clean copper (111) surface, (benzene)(1,3-cyclohexadiene)ruthenium adsorbed, slab cell with a surface area of 0.88 nm² by r²SCAN+rVV10 → shortest distance from the molecule's C to the surface's Cu 2.81 Å, net Bader charge of the adsorbed molecule 0.05 e